Simulation summary

* GeSc2SeTe3(100) surface (No. 44), 8.6 Å slab: DFT-PBEsol mean nearest-neighbour distance 2.683 Å, slab thickness between the outermost nuclei 6.468 Å, minimum interatomic distance 2.505 Å
* InGaS2, sheet: DFT-PBEsol a 3.694 Å, mean nearest-neighbour distance 2.427 Å, thickness excluding van der Waals radii 4.920 Å, average distance from Ga to its 4 nearest neighbors 2.431 Å
* HfS4V (No. 12), 2D slab, number of layers: 2: DFT-PBE density of states within about 0.2 eV of the Fermi energy 0.440 states/eV per atom, degree of spin polarisation around E_F 93.06 %, largest on-site spin moment 1.053 μ_B
* Al2NP (No. 156), Si(N) center (site 1 of 3), substituted fraction x = 1/9: SevenNet-l3i5 (machine-learned potential) substitution energy E_sub 3.13 eV
* NiAs-type CuSn(10-10) surface (No. 194), 3.6 Å slab: DFT-PBEsol work function 4.35 eV
* AlGaLi2Te4 (No. 82): WC calculated energy gap 1.65 eV
* Cd2Th(11-20) surface (No. 191), 10.0 Å slab: DFT-PBEsol work function 3.99 eV
* NbS4W (No. 187), neutral W(i) center, relative to the pure elements, supercell of 24 atoms: DFT-PBE (remark: doubtful: it includes the strain energy of another functional's geometry) E_form 0.53 eV
* Ti2W3(100) surface (No. 12), 12.9 Å slab: rev-vdW-DF2 work function 4.57 eV
* Mg3CdO4 (Pm-3m): PBE+D3(BJ) K_0 146 GPa
* Cs2NiO2 (No. 139), neutral Ni(i) center, 25-atom supercell: DFT-PBEsol net spin magnetic moment per cell 10 μ_B, largest on-site spin moment 1.326 μ_B
* Ga3PSb2(010) surface (No. 44), 12.7 Å slab: DFT-PBEsol E_vac − E_VBM 4.57 eV
* Co2ZrSi2 (I4/mmm), Ni substituting for Co, 1 in 10: DFT-PBE (remark: doubtful: it includes the strain energy of another functional's geometry) substitution energy E_sub 0.02 eV
* Hf2SnSiO8 (I-4m2): PBE+U volume 12.3 Å^3/atom
* BiInO3 (No. 155): HSE03 calculated widest band gap in the vicinity of the Fermi level 2.609 eV, calculated E_LUMO − E_HOMO 2.609 eV
* phi-AgIn2(101) surface, 4.5 Å slab: DFT-PBE mean nearest-neighbour distance 2.913 Å, slab thickness between the outermost nuclei 3.259 Å, minimum interatomic distance 2.907 Å